DFT results

TaCo2Al (P4/mmm, No. 123) was studied in DFT-PBEsol, where its Debye temperature from elastic constants equals 437.1 K.
GaBPSb (P3m1) (-4.5% uniaxial strain along [0001]) was studied in DFT-PBEsol, where its Debye temperature from elastic constants equals 438.2 K.
TaTiW2 (P4/mmm, No. 123) was studied in DFT-PBEsol, where its Debye temperature from elastic constants equals 276.1 K.
Within PET-OMAD-S (machine-learned potential), Na4I3Cl (Pm-3m) is found to have a Debye temperature from elastic constants of 178.1 K.
4H-Au was studied in DFT-PBEsol, where its Debye temperature from elastic constants equals 154.7 K. Experimentally, Au (fcc, Fm-3m) has a Debye temperature of 165 K.
Ti2CAs (R-3m, No. 166) was studied in DFT-r2SCAN, where its Debye temperature from elastic constants equals 548.6 K.
Mg3As2 (C2/m, No. 12) was studied in PET-OMAD-S (machine-learned potential), where its Debye temperature from elastic constants equals 317.8 K.
Within DFT-PBEsol, PtCu2Al (P-3m1, No. 164) is found to have a Debye temperature from elastic constants of 355.1 K.
Within DFT-PBEsol, alpha-Sn (Fd-3m, No. 227) (biaxial ε_∥ = +0.5%, (001) plane) is found to have a Debye temperature from elastic constants of 199.1 K. In the lab, unstrained Sn (gray, Fd-3m) shows a Debye temperature of 210 K (calorimetric, low-temperature limit).
Within DFT-r2SCAN, dhcp La is found to have a Debye temperature from elastic constants of 147.8 K. Experimentally, it has a Debye temperature of 142 K (low-temperature value).
Within DFT-PBEsol, HfSiC2 (P-4m2, No. 115) (biaxial ε_∥ = +2%, (001) plane) is found to have a Debye temperature from elastic constants of 356.9 K.
Within DFT-PBEsol, K3NaH4 (Pm-3m, No. 221) is found to have a Debye temperature from elastic constants of 348.5 K.
Within PET-OMAD-S (machine-learned potential), LaPdPb2 (P4/mmm, No. 123) is found to have a Debye temperature from elastic constants of 156.9 K.
Within DFT-PBEsol, InBP2 (R3m, No. 160) is found to have a Debye temperature from elastic constants of 397.5 K.
Within DFT-PBEsol, TiNbRu2 (P4/mmm, No. 123) is found to have a Debye temperature from elastic constants of 419.9 K.
ZrWN (P3m1, No. 156) was studied in DFT-r2SCAN, where its Debye temperature from elastic constants equals 449.3 K.
Within DFT-PBEsol, IrCu (P4/mmm, No. 123) is found to have a Debye temperature from elastic constants of 323.7 K.
Within DFT-PBEsol, Na4Br3F (Pm-3m, No. 221) is found to have a Debye temperature from elastic constants of 241.9 K.
Within PET-OMAD-S (machine-learned potential), GaAl2PN2 (Cm, No. 8) is found to have a Debye temperature from elastic constants of 635.4 K.
dhcp Ag was studied in DFT-PBEsol, where its Debye temperature from elastic constants equals 238.3 K. In experiments on Ag (fcc, Fm-3m), the Debye temperature is 225 K (bulk value).
Within DFT-r2SCAN, CoNiSn2 (P4/mmm, No. 123) is found to have a Debye temperature from elastic constants of 173.7 K.
Within DFT-r2SCAN, VB2 (P6/mmm, No. 191) (using the TaB2 cell parameters) is found to have a Debye temperature from elastic constants of 902.4 K. Experiment gives unstrained VB2 (P6/mmm) a Debye temperature of 810 K (calorimetric, low temperature, acoustic modes only convention, low-temperature heat capacity).
Within DFT-PBEsol, RbInSe2 (R-3m) is found to have a Debye temperature from elastic constants of 208.2 K.
Na4HCl3 (Pm-3m, No. 221) was studied in DFT-PBE, where its Debye temperature from elastic constants equals 326.5 K.